compound & method & remark & E_m(Cl_Cu–V_Cu) along [-111] [eV] & E_m(Cl_Cu–V_Cu) along [2-57] [eV] & barrier to chlorine migration by an interstitial or interstitialcy mechanism along [2-57] [eV] \\
\hline
Cl diffusion along the Σ13 (431)[-111] symmetric tilt grain boundary in fcc Cu & RPBE & the same calculation in r2SCAN missed its lab check & 1.11 & 1.11 & 1.40 \\